Computed values

Formula & Space group & Case & Theory & Result \\
\hline
rhombohedral Ni$_6$NbMo$_2$SbO$_{17}$ & R3 & - & r²SCAN+U+rVV10 & volume 11.7 Å³ per atom \\
trigonal Pt$_6$Ag$_9$F$_2$ & P$\bar{3}$1m & - & r2SCAN & magnetic moment 0.00 μB per atom \\
rhombohedral Ca$_2$Ni$_3$(0001) & R$\bar{3}$m & - & RPBE & adsorption energy of N by RPBE -0.07 eV \\
Cd2RuCl6 & C2/m & - & HSE06 & calculated band gap 3.05 eV \\
LiSr4AgAs2Te2 & Pmmn & (121) surface & r²SCAN+rVV10 & surface energy 0.82 J/m² \\
tetragonal CuTaWO$_6$ & P$\bar{4}$2$_1$m & - & r²SCAN+U & calculated least direct gap 1.21 eV \\
Co3(HPO3)2(OH)2 & R-3m & - & r²SCAN+U+rVV10 & density 3.39 g/cm³; energy above competing phases 122 meV/atom \\
monoclinic Rb$_3$W$_2$O$_8$ & C2/m & - & r2SCAN & density 5.04 g/cm³; energy above competing phases 99 meV/atom; cohesive energy 5.33 eV/atom \\
CuAuO2 & R-3m & (0001) surface, slab: large & r2SCAN & adsorption energy of H2O by r2SCAN -0.28 eV \\
B30C6Mg2N24Zn & P-3, No. 147 & - & r2SCAN & density 2.37 g/cm³; cohesive energy 6.60 eV/atom \\
Fe2RhPt2Al & P2/m & - & r2SCAN & shear modulus 83 GPa; Young's modulus 221 GPa \\
rhombohedral NiSi$_4$B$_{28}$As$_{30}$ & R3m & - & r2SCAN & formation energy -0.08 eV per atom \\